Computed values

PBEsol ΔSCF on r²SCAN+rVV10 geometries predicts that a C atom (in C6H16HfN2; bonded to 3 H and C; 0.6 Å below the adsorbate-free surface's top heavy atom) of the adsorbed product of the step O-H* + O-Hf(NEtMe)3* → (O)2Hf(NEtMe)2* + HNEtMe (earlier: Hf(NEtMe)4 binds at O-H and loses NEtMe as HNEtMe) on amorphous InGaZnO4 with 6.9 OH groups/nm² (adsorbed at an areal density of 0.86/nm²) (remark: its lab check passed, but had no case like this; one small patch, and a learned potential made the glass; the surface is metastable, as it has a lower form; the product may have lower forms) has an E_B(C 1s) (adsorbate-free surface E_vac = 0, calibrated to one experimental line) of 289.45 eV. RPBE-D3//r²SCAN+rVV10 gives EtSH adsorbed on α-quartz SiO2(0001) with 9.7 F per nm² (molecularly adsorbed at 0.70 per nm²) (remark: not checked against measurements) an adsorption energy E_ads (negative = exothermic) of -0.25 eV. LDA on r²SCAN+rVV10 geometries predicts that a free-standing ZrO2 slab (parent phase: polar orthorhombic Pca21, orientation: (011), cation layers: 12) (polar axis ∥ c, adsorbate-free) (remark: not checked against measurements; it may have no barrier to the lower form; only metastable) has a vacuum level (VL) offset of the +P face with respect to the −P face of -2.08 eV. G0W0@ωB97X-D3(BJ)//ωB97X-D3(BJ) gives gaseous AlMe2(acac) (name: (acetylacetonato)dimethylaluminium) (remark: not checked against measurements) an ionization energy of occupied level 14, counted from the highest, degenerate levels grouped of 15.5 eV, an ionization energy of occupied level 15, counted from the highest, degenerate levels grouped of 15.8 eV, an ionization energy of occupied level 16, counted from the highest, degenerate levels grouped of 16.9 eV, an ionization energy of occupied level 17, counted from the highest, degenerate levels grouped of 17.4 eV, an ionization energy of occupied level 18, counted from the highest, degenerate levels grouped of 18.9 eV and an ionization energy of occupied level 19, counted from the highest, degenerate levels grouped of 19.9 eV. r²SCAN with semicore states predicts that a Ga atom (bonded to 4 O at 1.82 to 1.89 Å) in amorphous Ga-Zn-O with Ga:Zn = 5:1 (no defects, quench #4) (remark: such values missed their lab check; a learned potential made the glass) has a ⁷¹Ga C_Q of -15.6 MHz. HSE06+D3(BJ) predicts that an O vacancy near the interface of amorphous Al2O3 on one-layer WSe2 (4.8 Å from interface 1 in a-Al2O3, coordinated by 3 Al) (remark: one site in one model; this method missed its lab check) has an a_iso (27Al, atom with the most spin, q = +1) of 382.8 MHz. ωB97M-V//ωB97X-D3(BJ) gives the reactant complex of the gas-phase protolysis SnCl4 + HN(CH3)2 → Sn(N(CH3)2)Cl3 + HCl (singlet) (remark: not checked against measurements) a relative enthalpy at 298 K (vs. separated reactants) of -80.7 kJ mol⁻¹. collision theory for hard spheres 5 Å across predicts that the gas-phase oxidative addition RhCp + PH3 → RhH(PH2)Cp (remark: not checked against measurements; no saddle was found, and the real rate may be far lower; needs a change of spin, so may be far slower; may be far slower at low pressure) has a log10 of the upper-bound rate coefficient in cm³/(molecule·s) at the high-pressure limit (HPL) for the singlet route at 100 °C of -9.4, a log10 of the upper-bound rate coefficient in cm³/(molecule·s) at the high-pressure limit (HPL) for the singlet route at 200 °C of -9.3, a log10 of the upper-bound rate coefficient in cm³/(molecule·s) at the high-pressure limit (HPL) for the singlet route at 300 °C of -9.3 and a log10 of the upper-bound rate coefficient in cm³/(molecule·s) at the high-pressure limit (HPL) for the singlet route at 400 °C of -9.3. ωB97M-V/SMD//B3LYP-D4 gives the third transition state in the aqueous oxidation of the Ge-Si bond of GeH2(OH)-SiH3 (a cluster model of SiGe) by H2O2 with HCl (3 further explicit waters, etchant at 1 mol/L, its parts already together, multistep oxidation; at this point: Ge-O forms, O-O breaks and H transfer) a WBI(Ge–Si_leaving) of 0.21, an intrinsic atomic orbital partial charge on the central germanium atom of 0.29 e, a leaving Si atom charge (IAO) of 0.92 e and a Wiberg bond index (WBI) for the incipient Ge–O bond of 0.17. DLPNO-CCSD(T)/CBS//B3LYP-D4 plus ωB97M-V/SMD solvation predicts that aqueous-phase scission of the indium–arsenic bond in In(OH)2(H2O)-AsH2 (a molecular model for InAs) by the OH⁻ ion (1 extra explicit H2O, 1 M etchant, hydrolysis) (remark: this method missed its lab check; includes the metal's uptake of water; the metal may hold too few waters; with so few waters the separated reactants lie too high, so the etchant seems too reactive) has a ΔG(separated reactants → reactant complex) at 25 °C of -53.5 kJ mol⁻¹, a relative free energy of transition state 1 from the separated reactants, In–As dissociation, 25 °C of 53.2 kJ mol⁻¹, a Gibbs energy of the intermediate with respect to the separated reactants at 25 °C, broken-bond species with no new non-water group on the metal of 43.7 kJ mol⁻¹, a free energy of the hydrogen-transfer transition state TS2 with respect to the isolated reactants at 25 °C of 54.5 kJ mol⁻¹ and a Gibbs energy ΔG of the post-reactive complex relative to the reactants at infinite separation (25 °C) of -10.0 kJ mol⁻¹. r2SCAN gives substitutional Ga on the Ru site in RuAl intermetallic (space group Pm-3m, no. 221) a q_Bader(Ga) of -0.51 e, a Ga site moment, m(Ga) of 0 μB, an Ω_rel of 2.7 Å³, a shortest gallium-aluminum distance of 2.71 Å and a shortest gallium-ruthenium distance of 2.89 Å. LAK on r²SCAN geometries predicts that a Zn atom (bonded to 4 O at 1.92 to 1.98 Å) in amorphous Ga-Zn-O with Ga:Zn = 1:1 (no defects, quench #8) (remark: such values missed their lab check; a learned potential made the glass) has a QCC C_Q for Zn-67 of 14.2 MHz.